Calculated properties

formula & case & theory & remark & base-10 logarithm of the per-site net rate in s⁻¹ at 150 °C, assuming no competing reactions & base-10 logarithm of the per-site net rate in s⁻¹ at 250 °C, assuming no competing reactions & base-10 logarithm of the per-site net rate in s⁻¹ at 350 °C, assuming no competing reactions \\
\hline
bare Cu(111) & reaction HfCp2Cl2 → Hf(C5H5)2Cl* + Cl* (HfCp2Cl2 = dichlorobis(cyclopentadienyl)hafnium) at a full inhibitor layer of aniline (bound by aniline → C6H6N* + ½ H2; 5.4 per nm²), less one molecule per cell,, 1.48 nm² cell, gas at 10 Pa & transition-state theory on optB88-vdW//r²SCAN+rVV10 & not checked against measurements; a product has no bond to the surface, and might desorb; a surface atom is drawn up, over an unknown barrier; from a constrained structure, not a true saddle; the product can fall back, so it assumes a further step that takes 1 s; with estimated vibrations & -30.3 & -27.1 & -24.9 \\
bare Ru(0001) & reaction HfCp(OMe)3 → Hf(C5H5)(OMe)2* + OMe* (HfCp(OMe)3 = (cyclopentadienyl)trimethoxohafnium) at a full inhibitor layer of butanethiol (bound by BuSH → C4H9S* + ½ H2; 5.7 per nm²), 1.57 nm² cell, gas at 10 Pa & transition-state theory on r²SCAN+rVV10 & not checked against measurements; a structure isn't fully relaxed; from a constrained structure, not a true saddle; the final products' energy is unknown; with estimated vibrations & -81.1 & -66.7 & -56.8 \\